{"formula": "polar Pca2₁ phase of Hf0.5Zr0.5O2 with 6.25 cat.% Si", "case": "stress-free, one quasi-random Hf15Zr15Si2O64 cell", "xc": "r2SCAN+rVV10", "remark": "not checked against measurements", "lattice constant a [Å]": 5.294, "cell parameter b [Å]": 5.023, "c-axis lattice parameter [Å]": 5.042}
{"formula": "Ge monolayer on Si(001)-(2×1), bare except at the reaction site", "case": "reaction PH* → P* + H* (decomposition of an adsorbed fragment; the group's H moves to a surface Ge atom that is bonded to its site) bridging neighbouring atoms of two dimers in one row (Ge and Ge), 2.36 nm² cell", "xc": "r2SCAN+rVV10", "remark": "not checked against measurements; the surface rearranged as it relaxed", "E_rxn to the product, at the best site located [eV]": -0.89}
{"formula": "amorphous In-Zn-O with In:Zn = 1:1", "case": "Zn atom (bonded to 4 O; to 5 O without the defect; 3.52 Å from the defect) at an O vacancy holding two H (charge 0; as two H on metals; the missing O was bonded to 3 In and 1 Zn; nearest metals Zn at 1.9 Å, In at 2.1 Å, In at 2.2 Å, In at 2.7 Å and Zn at 3.2 Å)", "xc": "LAK on r2SCAN geometries", "remark": "such values missed their lab check; a learned potential made the glass; the sign means little, as η is near 1", "⁶⁷Zn NQCC (C_Q) [MHz]": 19.5}
{"formula": "reaction Ti(CH3CH(CH3)O)2* → Ti(CH3CH(CH3)O)* + CH3CH(CH3)O* on Al-terminated Al3Ti(110)", "xc": "rev-vdW-DF2", "remark": "the program warned about an electronic state", "TS Ti···O distance (bond cleavage) [Å]": 3.01, "transition-state imaginary-mode wavenumber with immobile slab atoms, sign dropped [cm^-1]": 60, "Bader charge on the adsorbate in the transition state (net) [e]": -0.50, "E_ZPE(TS) − E_ZPE(IS) [eV]": -0.02}
{"formula": "hydroxylated (-111) surface of monoclinic ZrO2, with 4.5 bridging OH groups per nm²", "case": "reaction C4H10O3P* + H2 → BuPO3H2 + H* at a full inhibitor layer of butylphosphonic acid (bound by BuPO3H2 + OH* → PC4H10O3* + H2O; 4.5 per nm²), 1.33 nm² cell", "xc": "r2SCAN+rVV10", "remark": "other bonds change too; the reference surface relaxed to a lower form", "interatomic distance across the newly formed H–Zr bond in the relaxed product [Å]": 2.07}
{"formula": "t-phase HfO2 (P42/nmc) with 3.12% Ca (cation-site basis) and 1.56% compensating O vacancies (O-site basis)", "case": "clamped to the polar phase's (111) plane at -2% biaxial strain, in its own lowest orientation, one quasi-random Hf31CaO63 cell", "xc": "r2SCAN+rVV10", "remark": "this method missed its lab check; the tetragonal cell is distorted, and is tetragonal only on average", "relative energy (polar Pca2_1 film = 0) [meV per formula unit]": 26.6}
{"formula": "MoO2Br2 on C2H5/Mo(110) at a precoverage of 3.6 C2H5/nm²", "case": "1.12 nm² cell", "xc": "rev-vdW-DF2", "remark": "this method missed its lab check on clean surfaces; the layer rearranges into a higher form than its reference, and a lower one may exist; it may split as it lands", "ΔΔE_ads vs. clean surface (positive = weaker binding) [eV]": 0.90}
{"formula": "the gas-phase dissociative ionization e⁻ + Si(OH)2(OEt) → Si(OH)(OEt) + OH⁺ + 2 e⁻", "xc": "r2SCAN-D4//ωB97X-D3(BJ)", "remark": "not checked against measurements", "thermodynamic energy threshold E_thr at 0 K [eV]": 16.57}
{"formula": "the gas-phase reaction BMe2(NEt2) → BMe2(NHEt) + C2H4", "xc": "ωB97M(2)//PBE0-D3(BJ)", "remark": "not checked against measurements", "one-step enthalpy of the transition state relative to the reactants at 298 K [kJ/mol]": 347.1}
{"formula": "Si3N4 on the polar faces of Al0.25Ga0.75N", "case": "N vacancy (charge +1; 1.4 Å into the amorphous Si3N4 from the interface at the N face (000-1) of Al0.25Ga0.75N; nearest its centre are Si at 1.7 Å, Si at 1.7 Å and N at 2.6 Å) in a stack", "xc": "PBEsol on HSE06 geometries", "remark": "atoms' shifts narrowly missed their lab check; one small model of the interface; atoms move off their sites", "initial-state ΔBE(Si 2p) due to the defect (single atom, lower ΔBE of 2 site types 1.7 Å from defect center) [eV]": 0.02, "initial-state Si 2p BE shift due to the defect for the atom with the higher of 2 distinct values 1.7 Å from its center [eV]": 0.10, "average initial-state N 1s BE shift due to the defect for the 2 atoms in the lower-valued of 2 groups 2.6 Å from its center [eV]": 0.34, "defect-induced N 1s XPS binding energy shift in the initial-state approximation, averaged over the 2 atoms forming the higher-valued of 2 sets located 2.6 Å from the center of the defect [eV]": 0.46, "initial-state ΔBE(N 1s) due to the defect (single atom, lower ΔBE of 2 site types 3.0 Å from defect center) [eV]": 0.03, "initial-state N 1s BE shift due to the defect for the atom with the higher of 2 distinct values 3.0 Å from its center [eV]": 0.49}
{"formula": "GaN(10-10) slab with a single H adsorbed on every top-layer N and a single NH2 on every top-layer Ga", "case": "band of the Ga-N stretch of NH2 bonded to Ga (mixed with the antisymmetric Ga-N stretch of NH bonded to three Ga; skeletal bend at NH bonded to three Ga; 6 modes per cell), 1.0 nm² cell", "xc": "DFT (PBEsol)", "remark": "not checked against measurements", "IR intensity per cell from the dynamic dipole normal to the surface [km/mol]": 95}
{"formula": "gaseous Hf(NMe2)2(OEt)⁺", "case": "singlet, cation of: bis(dimethylamido)(ethoxo)hafnium", "xc": "ωB97X-D3(BJ)", "min. Hf-N distance (centre to ligand) [Å]": 1.969, "maximum centre-to-ligand Hf–N distance [Å]": 1.989, "r(Hf-O) [Å]": 1.881, "θ(N–Hf–N) [degrees]": 112, "smallest N–Hf–O bond angle [degrees]": 110, "∠(N–Hf–O)_max [degrees]": 113}
{"formula": "hydroxylated rutile SnO2(110), with 4.7 terminal OH and 4.7 bridging OH per nm²", "case": "(dimethylamino)trimethylsilane adsorbed, 1.29 nm² cell, gas at 10 Pa", "xc": "transition-state theory on rev-vdW-DF2//r2SCAN+rVV10", "remark": "not checked against measurements; a lower, reacted state exists; sensitive to the slab's thickness", "log10 of the fractional coverage of physisorbed or chemisorbed intact molecules in equilibrium with the gas at 250 °C, not counting reactions": -7.5}
{"formula": "orthorhombic In3Ir", "sg": "Pnma", "case": "r2SCAN structure, axes c < a < b", "xc": "PBEsol + Boltzmann transport with a constant mean free path", "remark": "the same calculation in r2SCAN missed its lab check", "ordinary RH at 295 K (H ∥ a, low-field limit, negative if electron-like) [×10⁻¹⁰ m³/C]": 0.414, "ordinary low-field Hall coefficient RH for B ∥ b at 295 K (negative for electrons) [×10⁻¹⁰ m³/C]": 2.28, "ordinary part of the weak-field Hall coefficient at 295 K for H//c (RH < 0 if electron-like) [×10⁻¹⁰ m³/C]": 3.22, "direction-averaged initial slope dρ_H/dB of the ordinary Hall resistivity at 295 K (negative if electron-like) [×10⁻¹⁰ m³/C]": 1.97}
{"formula": "the gas-phase dissociation AsHPh⁺ → AsPh + H⁺", "xc": "ωB97M-V//ωB97X-D3(BJ)", "remark": "not checked against measurements", "dissociation energy at 0 K [eV]": 8.75}
{"formula": "H-covered Ru(0001) (θ = 1 ML, fcc sites)", "case": "C atom (bonded to H and 2 N; C-N 1.32 to 1.34 Å) of intact adsorbed 1,2,4-triazole, coverage 0.99 per nm²", "xc": "r2SCAN ΔSCF on r2SCAN+rVV10 geometries", "remark": "not checked against measurements; a charge-transfer final state, so the main line may lie higher", "core-level C 1s binding-energy shift (relative to C bonded to H and 2 N in gaseous triazole, 1.32 and 1.34 Å from its heavy neighbours, after adding the adsorbate-free surface's work function) [eV]": -1.36, "final-state (screening) part of the C 1s shift (relative to C bonded to H and 2 N in gaseous triazole, 1.32 and 1.34 Å from its heavy neighbours, after adding the adsorbate-free surface's work function) [eV]": -2.50}
{"formula": "C2H4 adsorbed on Rh(111) precovered with 4.0 C per nm²", "case": "1.01 nm² cell", "xc": "rev-vdW-DF2", "remark": "this method missed its lab check on clean surfaces", "surface binding energy of the adsorbate, Eb (negative if bound) [eV]": -1.11, "ΔΔE_ads vs. clean surface (positive = weaker binding) [eV]": 0.15}
{"formula": "antipolar Pbca phase of ZrO2 with 6.25% of the cations replaced by Gd, another 6.25% by Ga and 3.12% of the O atoms removed for charge compensation", "case": "stress-free, one quasi-random Zr28Gd2Ga2O62 cell", "xc": "r2SCAN+rVV10", "remark": "not checked against measurements", "relative energy (polar Pca2_1 phase = 0) [meV per formula unit]": -0.3}
{"formula": "W(110)–amorphous Al2O3–W(110) junction with O added at an areal density of 6.2 nm⁻²", "case": "W atom (bonded to 3 O at 2.04 to 2.14 Å and 5 W at 2.65 to 3.12 Å; in the electrode's outer plane) in a stack", "xc": "LAK ΔSCF on r2SCAN geometries", "remark": "atoms' shifts narrowly missed their lab check; one small model of the interface; the stack has a lower, rebuilt form", "W 4f7/2 binding energy relative to the Fermi level, calibrated to one measured line [eV]": 31.78, "W 4f core-level shift relative to the mean binding energy inside the electrode [eV]": 0.58}
{"formula": "aqueous conversion of [As(C3H3O4)(OH)2] (trigonal pyramidal, singlet, ligand bound by 1 carboxyl O, protonated at carboxyl O) to [As(C3H2O4)(OH)] (trigonal pyramidal, singlet, ligand bound by 2 carboxyl O)", "case": "balanced by liquid water; ligand, in any protonation state: malonate", "xc": "r2SCAN-D4/SMD//B3LYP-D4 with no outer waters", "remark": "not checked against measurements", "ΔG⦵ at 25 °C [kJ/mol]": 16.2}
{"formula": "rearranged form of amorphous SiO2 with F", "case": "one impact of a neutral 5 eV F atom, incident along the normal, aimed at a point 0.1 Å from the highest Si atom, on a line that passes 0.89 Å from F 0.8 Å above the top and 0.10 Å from Si 0.4 Å below the top, slab at 0 K, depths below the host's highest atom, negative above it", "xc": "r2SCAN molecular dynamics", "remark": "one trajectory, not a mean; a learned potential made the glass", "substrate kinetic energy Ek at 71.3 fs [eV]": 1.29, "substrate kinetic energy Ek at 106.9 fs [eV]": 2.45, "substrate kinetic energy Ek at 145.9 fs [eV]": 2.45, "substrate kinetic energy Ek at 184.9 fs [eV]": 2.26, "substrate kinetic energy Ek at 223.9 fs [eV]": 2.75}
{"formula": "the second transition state in the aqueous cleavage of the Si-O bond of Si(OH)3-OH by acetic acid", "case": "3 further explicit waters, etchant at 1 mol/L, associative path; at this point: Si-O breaks", "xc": "B3LYP-D4/C-PCM", "internuclear distance of the scissile Si–O bond to the leaving group [Å]": 2.242, "magnitude of the imaginary frequency ν‡ [cm^-1]": 128}
{"formula": "tetragonal Al5Ni2Zr", "sg": "I4/mmm", "case": "r2SCAN structure", "xc": "HSE06 + Boltzmann transport with a constant mean free path", "remark": "not checked against measurements", "transverse orbital magnetoresistance Δρ/ρ at Bλ = 100 T nm (averaged over three axes) [%]": 1.4, "transverse orbital magnetoresistance Δρ/ρ at Bλ = 1000 T nm (averaged over three axes) [%]": 42, "orbital Δρ/ρ (B ∥ I, three-axis average, Bℓ = 100 T nm) [%]": 0.55, "orbital Δρ/ρ (B ∥ I, three-axis average, Bℓ = 1000 T nm) [%]": 16}
{"formula": "a-HfO2 with an OH site density of 6.7 sites/nm²", "case": "reaction O-H* + Hf(MeCp)2Me(OMe) → O-Hf(MeCp)2(OMe)* + CH4 (Hf(MeCp)2Me(OMe) = methoxo(methyl)bis(methylcyclopentadienyl)hafnium) at a full inhibitor layer of (dimethylamino)trimethylsilane (bound by SiMe3(NMe2) + H* → SiC3H9* + C2H7N; 2.5 per nm²), less one molecule per cell,, 1.19 nm² cell", "xc": "optB88-vdW//r2SCAN+rVV10", "remark": "not checked against measurements; a spectator ligand has slipped on or left its metal; one patch of a glass that a learned potential made; the separated products may be too high", "overall energy change of reaction from isolated reactants to isolated products [eV]": -1.42}
{"formula": "clean (001)-oriented C54 TiSi2 surface", "case": "C atom (in C2H6NSn; bonded to 3 H and N, and to Ti of the surface) of reacted Sn(NMe2)4 (split into C2H6NSn (on Si and Ti), 2 × C2H6N (on Ti) and C2H6N (on Si)), coverage 0.64 per nm²", "xc": "r2SCAN on r2SCAN+rVV10 geometries", "remark": "the thin slab distorts; the surface is metastable, as it has a lower form; other products may be lower", "C Bader charge (ground state) [e]": 0.43, "net Bader charge of the core-ionized carbon atom, core-hole charge included [e]": -0.75, "increase in the adsorbate's Bader electron population with the core hole (an overestimate of the charge transfer)": 0.57}
{"formula": "WN", "sg": "Pm-3m", "case": "dissolved Ni, rich limits set by the pure elements or spontaneous vacancies, ignoring other compounds", "xc": "RPBE on r2SCAN geometries", "remark": "not checked against measurements; this route is in doubt", "equilibrium interstitial diffusion activation energy Q in the W-rich limit, measured from its lowest-energy site [eV]": 5.20, "equilibrium interstitial diffusion activation energy Q in the N-rich limit, measured from its lowest-energy site [eV]": 5.20}
{"formula": "gas-phase dissociation Si(allyl)(OMe)3 → Si(allyl)(OMe)2 + OCH3", "xc": "B2GP-PLYP-D3(BJ)//ωB97X-D3(BJ)", "remark": "not checked against measurements", "energy required to break the bond at T = 0 K [eV]": 5.14}
{"formula": "gas-phase dissociative ionization e⁻ + AlCl3(SMe2) → AlCl3⁺ + Me2S + 2 e⁻", "xc": "ωB97M-V//ωB97X-D3(BJ)", "remark": "not checked against measurements", "thermodynamic energy threshold E_thr at 0 K [eV]": 12.64}
{"formula": "HfO2/SiO2 bilayer on (001) silicon", "case": "Si atom (bonded to 1 O at 1.64 Å and 3 Si at 2.33 to 2.44 Å; 0.6 Å into the Si from the Si/SiO2 interface at the channel's lower face) in a stack", "xc": "HSE06 ΔSCF", "remark": "atoms' shifts narrowly missed their lab check; one small model of the interface; the frozen core made Si's shifts 12% too large in test molecules", "Si 2p binding energy shift relative to the average inside the Si layer [eV]": 0.97}
{"formula": "monoclinic HfO2(001) slab confined between the (001) faces of two Ti3AlC electrodes", "case": "Ti atom (bonded to 1 H at 2.03 Å, 2 C at 2.10 to 2.11 Å and 2 Al at 2.80 to 2.96 Å; bonded to the added H; 4.1 Å into the electrode from the electrode's outer plane) at interstitial H (4.1 Å into the electrode from the electrode's outer plane) in a stack", "xc": "PBEsol ΔSCF on r2SCAN geometries", "remark": "atoms' shifts narrowly missed their lab check; one small model of the interface; the stack's own moments are left out", "Ti 2p3/2 binding energy relative to the Fermi level, calibrated to one measured line [eV]": 454.63, "Ti 2p core-level shift (CLS) referenced to the mean binding energy within the electrode in the absence of the defect [eV]": 0.04, "initial-state (IS) core-level shift ΔEIS of Ti 2p, with the mean binding energy inside the electrode of the defect-free system taken as zero [eV]": 0.05, "final-state contribution to the Ti 2p core-level shift relative to the mean line inside the electrode without the defect [eV]": -0.01}
{"formula": "β-Si3N4", "case": "Ti–H complex (Ti_Si–H_i), charge 0, Cs symmetry, local vibrational mode: the highest of 3, mainly a stretch of N-H", "xc": "RPBE at r2SCAN's lattice", "harmonic frequency [cm^-1]": 3267}
{"formula": "hydrogen substituting for oxygen (H_O) in amorphous InGaZnO4 generated with a cooling rate of 3 K/ps", "case": "charge +1, with H bonded to Zn at 1.74 Å, In at 2.07 Å, In at 2.09 Å, and 2.66 Å from the nearest O", "xc": "DFT (r2SCAN)", "remark": "a learned potential made the glass; this method's wavenumbers just missed their lab check", "ω_max of H (harmonic) [cm^-1]": 1267, "H Bader charge [e]": -0.47}